formula & system & theory & remark & result \\
\hline
S-substituted GaAlAs$_2$ (P-4m2, 1.56% of As atoms replaced, dopant density 3.4×10²⁰ cm⁻³) & chemically ordered alloy, periodic neutral impurities, r2SCAN lattice of the undoped host, spin-orbit coupling neglected & DFT-r2SCAN & the same calculation in HSE06 missed its lab check & electron optical mass parallel to c for the rigid-band host at equal carrier concentration 0.337 m_e; optical mass tensor component normal to c for undoped host bands rigidly filled to the same electron density 0.254 m_e \\
InGaZnO4 (R3m) with Br on 2.78% of the O sites (1.4×10²¹ cm⁻³) & crystal with Ga and Zn in separate layers, periodic array of neutral dopants, site beside 1 Ga and 3 Zn, at the undoped r2SCAN lattice, site symmetry m, no spin-orbit coupling & LAK on r²SCAN geometries & the same calculation in HSE06 missed its lab check & electron optical mass parallel to c for the rigid-band host at equal carrier concentration 0.518 m_e; optical mass tensor component normal to c for undoped host bands rigidly filled to the same electron density 0.444 m_e \\
GaN:Zr (P6_3mc, N_Zr = 6.1×10²⁰ cm⁻³, substitutional on 1.39% of the Ga sublattice) & periodically doped with neutral impurities, r2SCAN cell parameters from before doping, excluding SOC & LAK on r²SCAN geometries & the same calculation in HSE06 missed its lab check & electron optical mass parallel to c for the rigid-band host at equal carrier concentration 0.346 m_e; optical mass tensor component normal to c for undoped host bands rigidly filled to the same electron density 0.388 m_e \\
Zn$_2$SnO$_4$ (P$_{4122}$), with 6.25% of Zn replaced by Ce (1.5 × 10^21 cm^-3) & neutral impurity under periodic boundary conditions, site surrounded by 4 O, site-symmetry group 2, cell held at the undoped r2SCAN lattice, without spin-orbit coupling & DFT-r2SCAN & the same calculation in HSE06 missed its lab check & electron optical mass parallel to c for the rigid-band host at equal carrier concentration 0.465 m_e; optical mass tensor component normal to c for undoped host bands rigidly filled to the same electron density 0.474 m_e \\
anatase TiO$_2$ (I41/amd) doped with F on 0.781% of the O sites (4.6×10²⁰ cm⁻³) & periodically doped with neutral impurities, r2SCAN cell parameters from before doping, excluding SOC & LAK on r²SCAN geometries & the same calculation in HSE06 missed its lab check & electron optical mass parallel to c for the rigid-band host at equal carrier concentration 5.13 m_e; optical mass tensor component normal to c for undoped host bands rigidly filled to the same electron density 0.563 m_e \\
SnO$_2$ (P42/mnm) at a substitutional As doping level of 5.7×10²⁰/cm³ (2.08% of Sn positions) & periodically doped with neutral impurities, r2SCAN cell parameters from before doping, excluding SOC & DFT-r2SCAN & the same calculation in HSE06 missed its lab check & electron optical mass parallel to c for the rigid-band host at equal carrier concentration 0.303 m_e; optical mass tensor component normal to c for undoped host bands rigidly filled to the same electron density 0.369 m_e \\
Zn2SnO4 (P4122) with W on 12.5% of the Sn sites (1.5×10²¹ cm⁻³) & periodic array of neutral dopants, at the undoped r2SCAN lattice, no spin-orbit coupling & DFT-r2SCAN & the same calculation in HSE06 missed its lab check; dopant states pin the Fermi level, so the carrier count is an estimate & electron optical mass parallel to c for the rigid-band host at equal carrier concentration 0.337 m_e; optical mass tensor component normal to c for undoped host bands rigidly filled to the same electron density 0.332 m_e \\
wurtzite-phase CdS (P6_3mc) with an Al concentration of 5.5×10²⁰ cm⁻³ (2.78% of the Cd sites) & periodic dopant array, charge state q = 0, cell fixed to the undoped r2SCAN+rVV10 lattice, no SOC & TASK on r²SCAN geometries & the same calculation in HSE06 missed its lab check & electron optical mass parallel to c for the rigid-band host at equal carrier concentration 0.366 m_e; optical mass tensor component normal to c for undoped host bands rigidly filled to the same electron density 0.413 m_e \\
Sb-substituted 2H-WS$_2$ (P63/mmc, 1% of S replaced, N_Sb = 3.7×10²⁰ cm⁻³) & layered bulk, neutral dopants in a periodic supercell, undoped r2SCAN+rVV10 lattice parameters, without SOC & LAK on r²SCAN+rVV10 geometries & the same calculation in HSE06 missed its lab check & rigid-band optical effective mass of the undoped host along the c axis at the same hole density 0.753 m_e; rigid-band in-plane (⊥ c) optical effective mass of the undoped host at the same hole density 0.665 m_e \\
Hf-substituted R3m InGaZnO$_4$ (In-site fraction 4%, dopant density 4.9×10²⁰ cm⁻³) & Ga and Zn in separate layers, periodic neutral dopants, undoped r2SCAN lattice, site symmetry 3m, no SOC & DFT-r2SCAN & the same calculation in HSE06 missed its lab check; another form is close in energy, and other methods may prefer it & electron optical mass parallel to c for the rigid-band host at equal carrier concentration 0.355 m_e; optical mass tensor component normal to c for undoped host bands rigidly filled to the same electron density 0.354 m_e \\
α-Ga$_2$O$_3$ (R-3c) with a 6.25% Ge fraction on the Ga sublattice (2.6×10²¹ cm⁻³) & periodically doped with neutral impurities, r2SCAN cell parameters from before doping, excluding SOC & DFT-r2SCAN & the same calculation in HSE06 missed its lab check & electron optical mass parallel to c for the rigid-band host at equal carrier concentration 0.563 m_e; optical mass tensor component normal to c for undoped host bands rigidly filled to the same electron density 0.526 m_e \\
Zn2SnO4 (P4122) with Al on 6.25% of the Zn sites (1.5×10²¹ cm⁻³) & periodic array of neutral dopants, site beside 6 O, at the undoped r2SCAN lattice, site symmetry 2, no spin-orbit coupling & HSE06 on r²SCAN geometries & this method missed its lab check & electron optical mass parallel to c for the rigid-band host at equal carrier concentration 0.449 m_e; optical mass tensor component normal to c for undoped host bands rigidly filled to the same electron density 0.457 m_e \\
GaAlAs2 (P-4m2) with Be on 6.25% of the Ga sites (6.8×10²⁰ cm⁻³) & ordered alloy, periodic array of neutral dopants, at the undoped r2SCAN lattice, no spin-orbit coupling & LAK on r²SCAN geometries & the same calculation in HSE06 missed its lab check & rigid-band optical effective mass of the undoped host along the c axis at the same hole density 0.498 m_e; rigid-band in-plane (⊥ c) optical effective mass of the undoped host at the same hole density 0.499 m_e \\